DFT results

We ran DFT (r2SCAN) on Ta2V4Zn3N3 [C2/c] and found that its average partial charge on tantalum by Bader partitioning is 1.16 e, its average partial charge on vanadium by Bader partitioning is 1.14 e, its average partial charge on zinc by Bader partitioning is -0.56 e and its average partial charge on nitrogen by Bader partitioning is -1.74 e.

When orthorhombic neodymium gallate is calculated with DFT (r2SCAN), the average partial charge on neodymium by Bader partitioning is 2.21 e, the average partial charge on gallium by Bader partitioning is 1.99 e and the average partial charge on oxygen by Bader partitioning is -1.40 e.